crystal & case & method & entropy change from the isolated reactants at 298 K and 1 bar [J/(mol K)] & Al–B bond length (additional bond between the reactants) [Å] & MBO of the extra Al–B bond between the two reactants & C–B bond length (additional bond between the reactants) [Å] & MBO of the extra C–B bond between the two reactants & Hirshfeld partial charge summed over the first reactant's atoms [e] \\
\hline
the reactant complex of the gas-phase ligand exchange Al(CH3CH(CH3)O)(CH3)2 + BH3 → AlH(CH3)2 + BH2OCH(CH3)2 & singlet & ωB97X-D3(BJ) & -179.5 & 2.17 & 0.34 & 1.70 & 0.82 & 0.22 \\